Compound  Space group  Theory  Result
Nb2V3Si  R-3m, No. 166  r2SCAN  Drude plasma frequency 3.77 eV; rms band velocity at the Fermi level 3.13 ×10⁵ m/s; product of electrical resistivity ρ and carrier mean free path λ 11.4 ×10⁻¹⁶ Ω m²; lowest plasma frequency ωp 3.70 eV; plasma frequency along the direction where it is highest 3.89 eV; resistivity–mean free path product along the best axis 11.0 ×10⁻¹⁶ Ω m²
Ca2HgSb  Amm2, No. 38  r2SCAN+rVV10  D(EF) 0.22 per eV per atom
Ba2TiO3(TeO3)  R3, No. 146  r2SCAN  number of 5p electrons per barium atom in filled states 5.9; barium 5p band centre (filled states only, valence band top at zero) -12.01 eV; number of 3d electrons per titanium atom in filled states 2.1; titanium 3d band centre (filled states only, valence band top at zero) -3.64 eV; number of 5s electrons per tellurium atom in filled states 1.4; tellurium 5s band centre (filled states only, valence band top at zero) -8.42 eV
Cs4Ga2S5  P-1, No. 2  r2SCAN+rVV10  heat of formation -1.3 eV per atom
Ba4CaIr3O12  C2/m  HSE06  size of the largest magnetic moment inside any iridium atomic sphere 0.90 μ_B; size of the largest magnetic moment inside any oxygen atomic sphere 0.17 μ_B
La5Rh2Ga  I4/mcm  r2SCAN  number of 4s electrons per gallium atom in filled states 1.2; EF-referenced center of mass of the occupied Ga 4s partial DOS -5.81 eV; number of 4p electrons per gallium atom in filled states 2.2; EF-referenced center of mass of the occupied Ga 4p partial DOS -1.13 eV
Ni2RhCu  P4/mmm, No. 123  r2SCAN  ε2^inter(3 eV) 11; ε2^inter(5 eV) 5.1
Zr3PdZn3  Imm2  r2SCAN  elastic constant C44 57.9 GPa; elastic constant C55 23.0 GPa; elastic constant C66 52.1 GPa
NaPu2F7  R-3m  r2SCAN  hole effective mass mh* in the (001) plane 25 m_e
LaMg2Ga4  Immm, No. 71  r2SCAN  ε2^inter(0.5 eV) 29; ε2^inter(0.75 eV) 31; ε2^inter(1 eV) 26; ε2^inter(1.25 eV) 20; ε2^inter(1.5 eV) 22; ε2^inter(2 eV) 22
Y3ZrSb5  P63/mcm  r2SCAN+rVV10  ħω_p (intraband, unscreened) 3.24 eV; minimum unscreened plasma energy over polarizations 1.98 eV; lowest plasmon frequency 15.59 eV; solar absorptivity of the opaque material 47 %; luminous transmittance of a 10 nm thick film 20 %; spectral extent of optical hyperbolicity 0.00 eV
SrNb(BO3)2  P-1, No. 2  r2SCAN  number of 4d electrons per niobium atom in filled states 2.8; niobium 4d band centre (filled states only, valence band top at zero) -5.25 eV; number of 2p electrons per boron atom in filled states 1.0; boron 2p band centre (filled states only, valence band top at zero) -7.72 eV; number of 2p electrons per oxygen atom in filled states 5.0; oxygen 2p band centre (filled states only, valence band top at zero) -6.05 eV